Task: estimate the rVV10 result for rhombohedral CdAsSe3 (R-3) (cell parameters taken from CdPSe3).
Answer: lowest optical phonon frequency at Γ (imaginary shown as negative) 33.59 cm^-1

Q: What does HSE06 give for Rb2Na2MgZn3As4 (Fmm2)?
A: The lowest optical phonon frequency at Γ (imaginary shown as negative) is 68.41 cm^-1.